* AlN, H_{i}-Zn_{Al} pair, charge +1, spin 1/2, about Cs symmetry, nucleus: Al with 4 N at 1.86 to 1.94 Å, 1.94 Å from the atom with the most spin: PBEsol on HSE06 geometries quadrupole coupling eQVzz/h of ²⁷Al 6.31 MHz, net spin on the atom (in its Voronoi cell) 0.002 electrons